crystal, case, functional, remark, atomic charge of Y from Bader analysis [e], total Bader charge of the ligands [e], outward atomic displacement of Y [Å], length of the shortest bond between Y and a surface atom [Å], number of remaining Y–surface bonds
adsorbate-free Y2O3(111) (bixbyite), "top Y atom (originally bonded to 5 O) carrying 3 Cl and 2 PEt3 (the surface has 3 H on its O atoms), 1.94 nm^2 surface supercell", r2SCAN+rVV10, a state may be metastable, 2.15, -2.37, 1.59, 2.12, 2